{"formula": "ZB InP (110)", "case": "12.4 Å thick layer", "xc": "LDA", "average nearest-neighbor distance [Å]": 2.503, "slab thickness d between the centres of the outermost atoms [Å]": 10.77, "shortest nearest-neighbor distance [Å]": 2.488}
{"formula": "rhombohedral CuNbO₃ (112̄0)", "sg": "R3̄c, #167", "case": "5.1 Å thick layer", "xc": "PBEsol", "average nearest-neighbor distance [Å]": 1.863, "slab thickness d between the centres of the outermost atoms [Å]": 4.632, "shortest nearest-neighbor distance [Å]": 1.789}
{"formula": "monoclinic In₂O₃ (100)", "sg": "C2/m, #12", "case": "17.4 Å thick layer", "xc": "r2SCAN", "average nearest-neighbor distance [Å]": 2.090, "slab thickness d between the centres of the outermost atoms [Å]": 16.08, "shortest nearest-neighbor distance [Å]": 2.049}
{"formula": "IrNiSi2", "sg": "Pmn21", "case": "(100) surface, 5.2 Å film", "xc": "PBE", "average nearest-neighbor distance [Å]": 2.311, "slab thickness d between the centres of the outermost atoms [Å]": 3.424, "shortest nearest-neighbor distance [Å]": 2.269}
{"formula": "La₃Mg", "case": "(111)-oriented film, ca. 12 Å thick, outermost lanthanum exchanged for silver", "xc": "PBEsol", "average nearest-neighbor distance [Å]": 3.007, "vertical distance between the top and bottom atoms [Å]": 8.218, "distance from a substituent to the closest unsubstituted atom of the slab [Å]": 2.816}
{"formula": "HfMoN2", "sg": "P-6m2", "case": "(11-20) surface, 9.0 Å film", "xc": "PBE", "average nearest-neighbor distance [Å]": 2.113, "slab thickness d between the centres of the outermost atoms [Å]": 7.612, "shortest nearest-neighbor distance [Å]": 2.039}
{"formula": "rock-salt NaCl", "sg": "Fm-3m", "case": "(110) surface, 21.8 Å film", "xc": "PBEsol", "average nearest-neighbor distance [Å]": 2.769, "slab thickness d between the centres of the outermost atoms [Å]": 19.85, "shortest nearest-neighbor distance [Å]": 2.692}
{"formula": "theta-TaN", "sg": "P-6m2", "case": "(11-20) surface, 10.2 Å film", "xc": "r2SCAN", "average nearest-neighbor distance [Å]": 2.166, "slab thickness d between the centres of the outermost atoms [Å]": 8.652, "shortest nearest-neighbor distance [Å]": 2.058}
{"formula": "Bi2Sb2S3Te3", "sg": "Cm", "case": "(010) surface, 6.2 Å film", "xc": "PBEsol", "remark": "doubtful: the cell's symmetry or starting geometry may have kept it from a lower structure", "average nearest-neighbor distance [Å]": 2.645, "slab thickness d between the centres of the outermost atoms [Å]": 6.177, "shortest nearest-neighbor distance [Å]": 2.325}
{"formula": "VO₂(R)", "case": "(100) face, 11.3 Å thick layer", "xc": "PBEsol", "average nearest-neighbor distance [Å]": 1.842, "slab thickness d between the centres of the outermost atoms [Å]": 11.03, "shortest nearest-neighbor distance [Å]": 1.742}
{"formula": "trigonal ZnSiN₂ (112̄0)", "sg": "P3m1, #156", "case": "13.8 Å thick layer", "xc": "PBE", "average nearest-neighbor distance [Å]": 1.777, "slab thickness d between the centres of the outermost atoms [Å]": 12.97, "shortest nearest-neighbor distance [Å]": 1.642}
{"formula": "NbRu2Al", "sg": "P4/mmm", "case": "(110) surface, 4.4 Å film", "xc": "PBE", "average nearest-neighbor distance [Å]": 2.579, "slab thickness d between the centres of the outermost atoms [Å]": 2.317, "shortest nearest-neighbor distance [Å]": 2.571}